DFT results

Formula & Symmetry & Method & Shear modulus [GPa] & Young's modulus [GPa] \\
\hline
LiHf2ZrRu2Ir3Al2Si & #156 & r²SCAN & 107 & 273 \\
PtGeSe & #29 & r2SCAN+rVV10 & 79 & 200 \\
Ta3Sn & P4/nmm & r²SCAN & 56 & 150 \\
Mg5Tl2In12Si5As4P20 & #121 & r²SCAN & 34 & 87 \\
BaLaCuTiO6 & #123 & r2SCAN+U & 95 & 239 \\
NaTh2S3 & #166 & r²SCAN & 39 & 97 \\
KSc5Hf2Se12 & C2/m & r2SCAN+rVV10 & 22 & 53 \\
HfTiGe2SbTe & #129 & r2SCAN+rVV10 & 77 & 185 \\